Simulation summary

Calculations on F-decorated O vacancy near the interface of amorphous Al$_{2}$O$_{3}$ on amorphous InGaZnO$_{4}$ (d$_{int}$ = 2.0 Å (in a-Al$_{2}$O$_{3}$, from interface #2)) with HSE (remark: one site in one model; shallow levels aren't counted) yield a stable charge q between the valence and conduction band edges of a-InGaZnO$_{4}$ of 1 e.
Calculations on an O vacancy with added H and OH near the interface of amorphous SiO2 on amorphous InGaZnO4 (model 2) (d$_{int}$ = 5.7 Å (in a-SiO$_{2}$, from interface #1)) with HSE (remark: one site in one model; shallow levels aren't counted; a lower structure may be missing) yield a stable charge q between the valence and conduction band edges of a-InGaZnO$_{4}$ of 0.00 e.